According to TASK, V_O with added H near the a-SiO2/a-InGaZnO4 interface (6.3 Å into the a-InGaZnO4 from interface 2) (remark: one site in one model; shallow levels aren't counted; the passivant doesn't stay bonded at the defect) has a stable charge state q at E_F = E_V (amorphous InGaZnO4) of 3 e and a q at E_F = E_CBM of amorphous InGaZnO4 of 1 e.